Computed values

Crystal, System, Theory, Remark, Quadrupole coupling C_Q of ¹⁷O [MHz]
amorphous InGaZnO4 of low density (4.75 g/cm³), "O atom (bonded to 1 Ga and 3 Zn; to 1 Ga and 2 Zn without the defect; 2.44 Å from the defect) at an O vacancy holding one H (charge +1; as H on metal; the missing O was bonded to 2 Ga and 1 Zn; nearest metals Zn at 2.0 Å, Ga at 2.5 Å, Ga at 3.3 Å, In at 3.6 Å and In at 3.7 Å)", LAK on r2SCAN geometries, such values missed their lab check; a learned potential made the glass; includes a lasting rearrangement of the glass, 2.99